Computed values

At the RPBE//r2SCAN+rVV10 level, an inhibitor layer of phenol (bound by phenol → C6H5O* + ½ H2) on clean (100)-oriented TiN surface (simulation cell cross-section 1.78 nm²) (remark: r2SCAN+rVV10 missed its lab check on layers' densities and losses; its electronic state is in doubt) shows a coverage-dependent reaction energy per added molecule (0 to 0.6 molecules per nm²) of -0.35 eV. At the transition-state theory on HSE06-D3(BJ)//r2SCAN+rVV10 level, H2O adsorbed on a full inhibitor layer of trimethoxy(phenyl)silane (bound by SiPh(OMe)3 + H* → SiC8H11O2* + CH4O; 2.5 per nm²) on amorphous HfO₂ surface with an OH density of 6.7 nm⁻² (simulation cell cross-section 1.19 nm²) (remark: r2SCAN+rVV10 missed its lab check on layers' densities and losses; one patch of a glass that a learned potential made) shows an Arrhenius Ea for molecular desorption at 250 °C of 0.51 eV, a base-10 logarithm of the rate constant for desorption of the intact molecule in s⁻¹ at 150 °C of 10.4, a base-10 logarithm of the rate constant for desorption of the intact molecule in s⁻¹ at 250 °C of 11.6, a base-10 logarithm of the rate constant for desorption of the intact molecule in s⁻¹ at 350 °C of 12.4 and a base-10 logarithm of the rate constant for desorption of the intact molecule in s⁻¹ at 450 °C of 12.9.